Q: What does r2SCAN meta-GGA give for B for Si in plane 1 (site 1, with 2 Ti and 3 Si as neighbours) at a contact of amorphous Ti0.50Si0.50 on Si, sample 13?
A: The dopant-induced volume change ΔV is -5.90 Å3, the energy retained once the dopant has been removed is 0.00070 eV and the absolute residual ΔV after dopant removal is 0.26 Å3.

Q: What does r2SCAN meta-GGA give for sample 26 of silicon contacted by amorphous Ti0.50Si0.50 with the Si atom at site 2 of plane 2 (adjacent to 1 Ti and 4 Si) replaced by As?
A: The dopant-induced volume change ΔV is 4.13 Å3, the energy retained once the dopant has been removed is 0.0014 eV and the absolute residual ΔV after dopant removal is 0.10 Å3.